Simulation summary

H/Ge(100)-(2×1) (1 ML, one H per dimer atom), surface Ge atom (bonded to 3 Ge, and to Sn of the adsorbate; level with the adsorbate-free surface's top heavy atom) beside the adsorbed product of the step Ge-H* + Sn(NMe2)4 → Ge-Sn(NMe2)3* + HNMe2, coverage 0.78 × 10¹⁴ cm⁻² / r2SCAN on r2SCAN+rVV10 geometries (remark: the product may have lower forms) / Bader charge of Ge (ground state) -0.11 e / Bader charge of Ge (with the core hole, counting its charge) -0.44 e
α-quartz GeO2 (space group P3121), Y on Ge's site, charge -1, atom: Ge with 4 O at 1.70 to 1.78 Å, 3.4 Å from the defect / DFT (r2SCAN) / Bader charge of Ge (ground state) 2.48 e / change in the Bader charge of Ge (from the perfect crystal) -0.04 e
hydroxylated monoclinic HfO2(-111), with 2.3 terminal OH and 2.3 bridging OH per nm², Ge atom (bonded to 4 Cl, and to 2 O of the surface) of intact adsorbed GeCl4, coverage 0.76 per nm² / r2SCAN on r2SCAN+rVV10 geometries (remark: at best metastable, as a reacted form is lower) / Bader charge of Ge (ground state) 2.12 e / Bader charge of Ge (with the core hole, counting its charge) 2.15 e / adsorbate's gain of Bader electrons with the core hole (which overstates the charge transfer) 0.33
N$_6$Ta$_5$ (space group P6$_3$/mcm), diffusion of interstitial germanium / DFT (r2SCAN) / Bader charge of Ge (at the transition state) 1.14 e / magnetic moment of Ge (at the transition state) 0 μB / relaxation volume (at the transition state) 15.3 Å³ / shortest Ge-N distance (at the transition state) 1.89 Å
a-SiO$_2$ with OH coverage of 4.1 nm⁻², Ge atom (in F2Ge; bonded to 2 F, and to 2 O of the surface) of the adsorbed product of the step O-H* + O-GeF3* → (O)2GeF2* + HF (earlier: GeF4 binds at O-H and loses F as HF), coverage 0.69 × 10¹⁴ cm⁻² / r2SCAN on r2SCAN+rVV10 geometries (remark: one small patch, and a learned potential made the glass; the surface is metastable, as it has a lower form; the product may have lower forms) / Bader charge of Ge (ground state) 2.63 e / Bader charge of Ge (with the core hole, counting its charge) 2.99 e / adsorbate's gain of Bader electrons with the core hole (which overstates the charge transfer) 0.40